Q: What does RPBE give for C substituting for As (site 1 of 4) in GaAl5As6 (Pmm2) (1 in 12) (remark: doubtful: it includes the strain energy of another functional's geometry)?
A: The substitution energy is 2.45 eV.

Q: What does r2SCAN0 give for a nanosheet of antimony triselenide (Pnma, #62) (2 ML)?
A: The electron affinity is 3.79 eV.
In experiments on Sb2Se3 (Pnma), the electron affinity is 4.15 eV.

Task: estimate the GGA-PBEsol result for a bismuth-on-silicon substitution (BiSi) in B27 titanium monosilicide (x_Bi = 6.25%).
Answer: electronic density of states near the Fermi level (within about 0.4 eV) 0.410 states/eV per atom

Q: What does GGA-PBE give for the wurtzite zinc oxide (10-10) surface (film 8.5 angstroms in thickness)?
A: The mean distance to the closest neighbouring atom is 1.922 Å, the distance between the top and bottom atomic planes of the slab is 6.618 Å and the shortest interatomic distance is 1.864 Å.

Task: estimate the PW91 result for a (0001)-oriented slab of Mg3Sn (thickness of about 13 Å, with substitution of the outermost Mg by In) (remark: doubtful).
Answer: electronic density of states near the Fermi level (within about 0.2 eV) 0.451 states/eV per atom

Q: What does PET-OMat-S (machine-learned potential) give for PtFeCo6 (Fm-3m, #225)?
A: The K0 is 181 GPa.

Task: estimate the PET-OMAD-S (machine-learned potential) result for In2Al3GaN6 (Cm, #8).
Answer: K0 170 GPa

Task: estimate the r2SCAN+rVV10 result for WHfMoReSe8 (Pmm2, #25).
Answer: magnetic moment 0.03 μ_B/atom

Q: What does GGA-PBE give for the BaTaSbO6 (11-20) surface (P312, #149) (film 10.7 angstroms in thickness)?
A: The IP is 7.18 eV.

Task: estimate the MACE-MPA-0 (machine-learned potential) result for the ordered Ta0.5Nb0.5N (10-10) surface (P-3m1, #164) (film 5.0 angstroms in thickness).
Answer: surface formation energy 2.10 J m-2

Task: estimate the GGA-PBEsol result for InGaO3 (R-3).
Answer: unit cell dimension a 5.233 Å and c 14.07 Å

Task: estimate the r²SCAN result for the (111) surface of fluorite-type CoSi2 (Fm-3m) (15.3 Å film).
Answer: electronic density of states near the Fermi level (within about 0.2 eV) 0.447 states/eV per atom

Q: What does GGA-PBEsol give for Cr3Ge2 (P-6m2, #187)?
A: The electronic density of states near the Fermi level (within about 0.4 eV) is 0.786 states/eV per atom.

Task: estimate the r²SCAN result for a sheet of HfS2.
Answer: unit cell dimension a 3.639 Å, mean distance to the closest neighbouring atom 2.541 Å, vertical distance between the top and bottom atoms 2.858 Å and S–neighbour distance averaged over the 3 closest atoms 2.541 Å

Q: What does GGA-PBE give for a (111) film of Co (about 8 Å thick, with Rh for the outermost Co)?
A: The magnetic moment is 1.22 μ_B/atom.

Task: estimate the MACE-MPA-0 (machine-learned potential) result for ordered Al0.5Ga0.5Sb (P3m1, #156).
Answer: V/N 29.9 Å3/atom